First-principles data

We ran optB86b-vdW on Nb3WTe7Se [R3m, rhombohedral] and found that its formation energy is -0.37 eV/atom.
We ran r2SCAN on the lutetium zirconium titanium nitride Lu5Zr2TiN8 [C2/m, monoclinic] and found that its formation energy is -2.00 eV/atom.
We ran r2SCAN+rVV10 on the indium molybdenum sulfide In3MoS2 [P-6m2, hexagonal] and found that its formation energy is -0.45 eV/atom.
When BiScCl6 [R3] is calculated with r2SCAN, the formation energy is -1.80 eV/atom.